Within HSE, BaO [P4/nmm] (on the lattice of PbO) is found to have a theoretical minimum direct energy gap of 3.560 eV. Experimentally, unstrained BaO (NaCl type, Fm-3m) has a smallest direct gap of 3.98 eV (single crystal, 2 K, direct gap at X point).
PbZnSe<sub>2</sub> [No. 156] was studied in GGA-PBE, where its theoretical minimum direct energy gap equals 1.343 eV.